Computed values

## AlGa3In2N6 in P3m1
GFN1-xTB (tight binding) results
bulk modulus: 90 GPa

## AlCu3 in P63/mmc
DFT-PBEsol results
formation enthalpy: -0.2 eV per atom
expt.: AlCu3 (phase not stated): formation enthalpy -16.8 kcal/mol (298 K)